compound	symmetry	theory	elastic constant (C11) [GPa]	elastic constant (C12) [GPa]	elastic constant (C13) [GPa]	elastic constant (C22) [GPa]	elastic constant (C23) [GPa]	elastic constant (C33) [GPa]
La4Ni2Pd5	P2/m	r2SCAN meta-GGA	124	66.0	70.9	123	67.8	131